r2SCAN+rVV10 gives a-HfO2, initial OH density 6.7 nm⁻², OH → F exchange 3.3 nm⁻² (surface area of 1.20 nm² per cell) (remark: a rebuilt layer, which a real surface needn't reach; one patch of a glass that a learned potential made) a mean QTAIM (Bader) atomic charge of added F bonded to 1 Hf of -0.74 e and a mean F-Hf bond distance for added F coordinated to 1 Hf of 1.946 Å.